Computed values

Crystal; Symmetry; Case; Theory; Remark; ²⁷Al isotropic hyperfine coupling constant [MHz]; ²⁷Al anisotropic hyperfine constant b (A∥ = a + 2b) [MHz]
alpha-Al2O3; R-3c; Ir on Al's site, charge +3, spin 3/2, about C3 symmetry, nucleus: Al with 6 O at 1.78 to 2.12 Å, 2.92 Å from the atom with the most spin, mean of 3 alike; PBEsol on HSE06 geometries; the isotropic part lacks core polarization; 3.49; 0.93
2H-AlN; -; Li-on-Al substitution (Li_{Al}), charge -1, spin 1/2, about C3v symmetry, nucleus: Al with 4 N at 1.89 to 1.91 Å, 2.83 Å from the atom with the most spin; r2SCAN on HSE06 geometries; the isotropic part lacks core polarization; 5.34; 0.35